Relaxed structures from a DFT study of the reaction O-H* + PCl3 → O-PCl2* + HCl (first ligand exchange) on hydroxylated α-Al2O3(0001), with 15.3 bridging OH per nm²

They can include metastable forms, forms that only their symmetry keeps from distorting, and reference structures, such as a clean host or a free molecule. Many lattices were held, and may come from another functional. Learned potentials proposed many of the starting structures, and made any amorphous part.

A slab (49 Al, 2 Cl, 20 H, 84 O and 1 P atoms), relaxed in r2SCAN+rVV10 with the first 35 atoms held:
156
Lattice="12.5758 0 0 -6.2879 10.891 0 0 0 25" pbc="T T F"
Al 0.001 0 6
Al 8.085 1.556 6
Al 3.594 3.112 6
Al -0.897 4.668 6
Al 7.187 6.224 6
Al 2.696 7.78 6
Al -1.796 9.335 6
O 11.002 0.59 6.137
O 1.299 1.069 6.137
O 3.871 1.453 6.137
O 6.511 2.146 6.137
O 9.383 2.625 6.137
O -0.621 3.009 6.137
O 2.019 3.702 6.137
O 4.892 4.181 6.137
O 7.464 4.565 6.137
O -2.472 5.258 6.137
O 0.401 5.737 6.137
O 2.972 6.121 6.137
O 5.612 6.814 6.137
O -4.091 7.293 6.137
O -1.519 7.677 6.137
O 1.121 8.369 6.137
O 3.994 8.848 6.137
O 6.565 9.233 6.137
O -3.37 9.925 6.137
O -0.498 10.404 6.137
O 2.074 10.789 6.137
Al 5.391 1.038 7.002
Al 0.899 2.594 7.002
Al 8.984 4.149 7.002
Al 4.492 5.705 7.002
Al 0.001 7.261 7.002
Al -4.491 8.817 7.002
Al 3.594 10.373 7.002
Al 2.695 0.518 7.281
Al 10.78 2.072 7.279
Al 6.291 3.63 7.277
Al 1.799 5.187 7.278
Al -2.696 6.743 7.274
Al 5.39 8.299 7.28
Al 0.901 9.855 7.276
O 4.277 0.071 8.279
O 6.788 0.559 8.274
O 9.601 0.93 8.275
O -0.212 1.623 8.279
O 2.297 2.125 8.294
O 5.111 2.492 8.283
O 7.871 3.175 8.276
O 10.38 3.669 8.27
O 0.623 4.044 8.288
O 3.377 4.726 8.287
O 5.884 5.219 8.281
O 8.698 5.597 8.271
O -1.119 6.292 8.267
O 1.4 6.781 8.274
O 4.204 7.148 8.278
O 6.972 7.846 8.273
O -3.092 8.341 8.271
O -0.284 8.713 8.274
O 2.479 9.401 8.274
O 4.992 9.893 8.275
O -4.773 10.27 8.276
Al 8.091 1.551 9.15
Al -0.908 4.668 9.136
Al 7.187 6.223 9.145
Al -1.798 9.338 9.147
Al 3.606 3.109 9.154
Al 2.695 7.782 9.154
Al -6.286 10.889 9.156
Al 5.399 1.035 9.61
Al 0.896 2.592 9.617
Al 8.975 4.144 9.604
Al 4.495 5.705 9.613
Al -0.008 7.279 9.59
Al -4.494 8.817 9.605
Al 3.596 10.366 9.61
O 7.463 4.788 10.45
O 0.176 5.64 10.423
O 5.808 6.705 10.446
O 8.312 7.183 10.445
O 3.807 8.728 10.449
O 8.364 0.117 10.455
O 11.191 0.475 10.462
O 1.116 0.967 10.467
O 3.867 1.678 10.458
O 6.703 2.036 10.459
O 9.2 2.516 10.459
O -0.626 3.233 10.454
O 2.217 3.613 10.533
O 4.684 4.079 10.509
O -2.295 5.141 10.454
O 2.965 6.301 10.47
O -1.519 7.902 10.451
O 1.315 8.24 10.455
O 6.567 9.46 10.454
O -3.18 9.81 10.456
O -0.676 10.294 10.46
Al 1.703 5.218 11.306
Al 2.696 0.5 11.379
Al 10.781 2.062 11.386
Al 6.309 3.641 11.394
Al -2.689 6.741 11.378
Al 5.4 8.295 11.401
Al 0.92 9.834 11.381
Al 12.553 0.007 11.735
Al 8.067 1.571 11.717
Al 3.6 3.097 11.731
Al -0.949 4.674 11.704
Al 7.192 6.254 11.704
Al 2.723 7.774 11.734
Al -1.805 9.346 11.712
O 5.153 2.635 12.545
O 0.618 4.233 12.53
O 6.029 5.145 12.543
O 8.721 5.76 12.549
O 1.592 6.616 12.55
O 6.948 0.43 12.608
H 4.844 0.576 12.624
O 9.605 1.097 12.56
O -0.422 1.538 12.622
O 2.467 1.972 12.611
O 7.658 3.093 12.621
O -2.047 3.545 12.606
O -1.315 6.205 12.604
H -0.573 6.834 12.62
O 4.253 7.377 12.589
O 6.798 7.771 12.595
O -2.934 8.219 12.593
H 7.545 8.391 12.625
O -0.265 8.862 12.558
O 2.279 9.299 12.607
O 5.121 9.774 12.578
O -4.759 10.428 12.554
O -2.208 10.866 12.615
H 0.331 2.153 12.651
H 8.405 3.715 12.672
H 4.519 6.453 12.707
H 3.047 9.896 12.655
O 3.257 4.525 12.992
H 7.36 0.14 13.428
H 2.847 1.64 13.43
H 5.469 2.656 13.449
H -1.654 3.269 13.439
H 0.685 4.555 13.436
H -2.563 7.938 13.434
H 5.348 9.407 13.437
H 9.778 1.337 13.471
H 6.211 4.969 13.47
H 8.867 6.002 13.464
H 1.752 6.445 13.483
H -0.107 9.138 13.462
H -4.597 10.624 13.477
P 3.315 4.117 14.485
Cl 1.622 5.131 15.373
Cl 4.751 5.398 15.358

A slab (49 Al, 2 Cl, 20 H, 84 O and 1 P atoms), relaxed in r2SCAN+rVV10 with the first 35 atoms held:
156
Lattice="12.5758 0 0 -6.2879 10.891 0 0 0 25" pbc="T T F"
Al 0.001 0 6
Al 8.085 1.556 6
Al 3.594 3.112 6
Al -0.897 4.668 6
Al 7.187 6.224 6
Al 2.696 7.78 6
Al -1.796 9.335 6
O 11.002 0.59 6.137
O 1.299 1.069 6.137
O 3.871 1.453 6.137
O 6.511 2.146 6.137
O 9.383 2.625 6.137
O -0.621 3.009 6.137
O 2.019 3.702 6.137
O 4.892 4.181 6.137
O 7.464 4.565 6.137
O -2.472 5.258 6.137
O 0.401 5.737 6.137
O 2.972 6.121 6.137
O 5.612 6.814 6.137
O -4.091 7.293 6.137
O -1.519 7.677 6.137
O 1.121 8.369 6.137
O 3.994 8.848 6.137
O 6.565 9.233 6.137
O -3.37 9.925 6.137
O -0.498 10.404 6.137
O 2.074 10.788 6.137
Al 5.39 1.038 7.002
Al 0.899 2.594 7.002
Al 8.984 4.149 7.002
Al 4.492 5.705 7.002
Al 0.001 7.261 7.002
Al -4.49 8.817 7.002
Al 3.594 10.373 7.002
Al 2.696 0.518 7.276
Al 10.778 2.074 7.277
Al 6.29 3.631 7.278
Al 1.798 5.188 7.278
Al -2.694 6.743 7.279
Al 5.391 8.299 7.281
Al 0.899 9.856 7.279
O 4.278 0.067 8.276
O 6.789 0.562 8.276
O 9.599 0.934 8.276
O -0.215 1.622 8.277
O 2.297 2.111 8.269
O 5.109 2.488 8.274
O 7.871 3.18 8.278
O 10.381 3.671 8.273
O 0.617 4.046 8.278
O 3.375 4.737 8.286
O 5.888 5.226 8.273
O 8.701 5.6 8.277
O -1.109 6.288 8.281
O 1.4 6.784 8.283
O 4.201 7.151 8.288
O 6.971 7.846 8.275
O -3.092 8.339 8.272
O -0.278 8.711 8.28
O 2.475 9.404 8.281
O 4.99 9.894 8.274
O -4.774 10.267 8.275
Al 3.6 3.102 9.141
Al -0.9 4.663 9.146
Al 7.186 6.223 9.148
Al -1.795 9.336 9.149
Al 8.088 1.558 9.154
Al 2.691 7.788 9.159
Al 6.289 10.885 9.15
Al 5.396 1.036 9.608
Al 0.889 2.579 9.595
Al 8.981 4.153 9.608
Al 4.489 5.709 9.612
Al -0.001 7.271 9.609
Al -4.491 8.82 9.605
Al 3.592 10.38 9.609
O 2.214 3.56 10.435
O 5.802 6.703 10.45
O -1.527 7.9 10.45
O 8.361 0.129 10.457
O 11.19 0.484 10.461
O 1.114 0.961 10.459
O 3.877 1.675 10.458
O 6.698 2.039 10.464
O 9.202 2.526 10.464
O -0.618 3.243 10.451
O 4.705 4.075 10.46
O 7.463 4.792 10.458
O -2.279 5.151 10.459
O 0.234 5.649 10.48
O 2.939 6.345 10.5
O 8.298 7.189 10.456
O 1.311 8.245 10.494
O 3.808 8.742 10.451
O 6.565 9.46 10.453
O -3.183 9.815 10.457
O -0.681 10.297 10.455
Al 1.815 5.115 11.308
Al 2.699 0.517 11.382
Al 10.788 2.083 11.387
Al 6.296 3.634 11.39
Al -2.704 6.747 11.379
Al 5.404 8.303 11.382
Al 0.901 9.865 11.392
Al 12.556 0.021 11.721
Al 8.067 1.582 11.725
Al 3.59 3.121 11.713
Al -0.918 4.707 11.719
Al 7.164 6.247 11.717
Al 2.702 7.834 11.742
Al -1.816 9.36 11.715
O 0.648 4.259 12.514
O 4.248 7.33 12.505
O -0.269 8.876 12.526
O 6.93 0.454 12.596
H 4.83 0.595 12.647
O 9.613 1.116 12.562
O -0.413 1.551 12.616
O 2.444 2.011 12.596
H 0.359 2.141 12.625
O 5.117 2.666 12.569
O 7.662 3.105 12.622
O -2.025 3.571 12.607
O 3.149 4.665 12.578
O 6.03 5.12 12.592
H 3.898 5.286 12.615
O 8.707 5.769 12.557
O -1.323 6.232 12.611
H -0.642 6.926 12.598
O 6.772 7.771 12.612
O -2.943 8.229 12.597
H 7.528 8.383 12.64
O 2.285 9.357 12.609
O 5.136 9.787 12.586
H 3.033 9.98 12.641
O -4.762 10.441 12.554
O -2.22 10.881 12.616
H 8.41 3.728 12.65
O 1.642 6.803 12.92
H 7.264 0.16 13.448
H 2.818 1.725 13.435
H -1.65 3.289 13.446
H 0.878 4.326 13.446
H 6.381 4.863 13.449
H 4.402 7.405 13.45
H -2.577 7.967 13.447
H 5.448 9.496 13.447
H 9.776 1.342 13.478
H 5.29 2.903 13.481
H 8.878 6.017 13.466
H -0.088 8.981 13.466
H -4.586 10.649 13.472
P 1.526 6.35 14.393
Cl 3.366 6.808 15.368
Cl 0.424 7.913 15.367

A slab (49 Al, 2 Cl, 20 H, 84 O and 1 P atoms), relaxed in r2SCAN+rVV10 with the first 35 atoms held:
156
Lattice="12.5758 0 0 -6.2879 10.891 0 0 0 25" pbc="T T F"
Al 0.001 0 6
Al 8.085 1.556 6
Al 3.594 3.112 6
Al -0.897 4.668 6
Al 7.187 6.224 6
Al 2.696 7.78 6
Al -1.796 9.335 6
O 11.002 0.59 6.137
O 1.299 1.069 6.137
O 3.871 1.453 6.137
O 6.511 2.146 6.137
O 9.383 2.625 6.137
O -0.621 3.009 6.137
O 2.019 3.702 6.137
O 4.892 4.181 6.137
O 7.464 4.565 6.137
O -2.472 5.258 6.137
O 0.401 5.737 6.137
O 2.972 6.121 6.137
O 5.612 6.814 6.137
O -4.091 7.293 6.137
O -1.519 7.677 6.137
O 1.121 8.369 6.137
O 3.994 8.848 6.137
O 6.565 9.233 6.137
O -3.37 9.925 6.137
O -0.498 10.404 6.137
O 2.074 10.789 6.137
Al 5.391 1.038 7.002
Al 0.899 2.594 7.002
Al 8.984 4.149 7.002
Al 4.492 5.705 7.002
Al 0.001 7.261 7.002
Al -4.491 8.817 7.002
Al 3.594 10.373 7.002
Al 2.695 0.518 7.281
Al 10.78 2.073 7.279
Al 6.291 3.63 7.278
Al 1.798 5.187 7.278
Al -2.695 6.743 7.275
Al 5.39 8.3 7.281
Al 0.9 9.856 7.276
O 4.278 0.07 8.278
O 6.789 0.559 8.274
O 9.601 0.931 8.275
O -0.212 1.623 8.278
O 2.296 2.123 8.29
O 5.11 2.491 8.282
O 7.87 3.176 8.277
O 10.378 3.669 8.27
O 0.622 4.044 8.287
O 3.378 4.729 8.286
O 5.885 5.221 8.28
O 8.697 5.598 8.272
O -1.117 6.291 8.269
O 1.4 6.78 8.277
O 4.203 7.148 8.281
O 6.971 7.846 8.274
O -3.092 8.34 8.272
O -0.283 8.712 8.274
O 2.479 9.402 8.273
O 4.993 9.894 8.274
O -4.772 10.269 8.275
Al -0.909 4.664 9.138
Al 7.187 6.222 9.145
Al -1.797 9.337 9.147
Al 0.003 -0.001 9.155
Al 8.09 1.551 9.152
Al 3.604 3.11 9.154
Al 2.693 7.786 9.151
Al 5.398 1.033 9.61
Al 0.897 2.593 9.616
Al 8.973 4.144 9.605
Al 4.494 5.703 9.611
Al -0.006 7.277 9.592
Al -4.492 8.819 9.604
Al 3.597 10.369 9.609
O -0.631 3.233 10.448
O 0.178 5.636 10.43
O 8.309 7.184 10.445
O 3.811 8.729 10.448
O 8.366 0.116 10.456
O 11.191 0.475 10.461
O 1.115 0.966 10.466
O 3.866 1.674 10.455
O 6.702 2.033 10.458
O 9.199 2.516 10.46
O 2.224 3.613 10.517
O 4.687 4.082 10.503
O 7.46 4.788 10.455
O -2.297 5.142 10.456
O 2.965 6.301 10.481
O 5.805 6.702 10.453
O -1.517 7.902 10.454
O 1.319 8.243 10.453
O 6.569 9.461 10.452
O -3.179 9.811 10.457
O -0.673 10.292 10.461
Al 1.71 5.209 11.306
Al 2.696 0.5 11.39
Al 10.782 2.065 11.384
Al 6.3 3.634 11.398
Al -2.693 6.744 11.376
Al 5.409 8.304 11.394
Al 0.924 9.834 11.383
Al 12.552 0.009 11.733
Al 8.065 1.573 11.721
Al 3.606 3.082 11.728
Al -0.95 4.68 11.711
Al 7.191 6.251 11.706
Al 2.736 7.777 11.729
Al -1.803 9.353 11.712
O 5.149 2.623 12.537
O 0.624 4.238 12.503
O 1.596 6.623 12.539
O 6.954 0.423 12.604
H 4.822 0.601 12.646
O 9.608 1.101 12.559
O -0.421 1.541 12.619
O 2.445 1.984 12.588
H 0.348 2.137 12.625
O 7.661 3.101 12.617
O -2.044 3.549 12.608
O 6.027 5.15 12.572
O 8.72 5.762 12.552
O -1.321 6.213 12.605
H 4.583 6.449 12.626
H -0.593 6.857 12.602
O 4.27 7.366 12.588
O 6.802 7.775 12.591
O -2.937 8.224 12.589
H 7.554 8.391 12.618
O -0.265 8.859 12.568
O 2.287 9.29 12.612
O 5.122 9.775 12.578
O -4.763 10.429 12.557
O -2.212 10.866 12.617
H 8.413 3.718 12.657
H 3.049 9.895 12.661
O 3.273 4.499 12.953
H 7.349 0.156 13.439
H -1.665 3.267 13.446
H -2.576 7.948 13.435
H 5.366 9.409 13.433
H 9.782 1.332 13.473
H 2.731 1.736 13.472
H 5.335 2.8 13.463
H 0.768 4.243 13.453
H 6.282 4.908 13.468
H 8.87 6.008 13.465
H 1.548 6.577 13.494
H -0.125 9.175 13.463
H -4.59 10.622 13.479
P 3.251 4.949 14.422
Cl 1.796 3.64 15.361
Cl 4.938 4.008 15.361
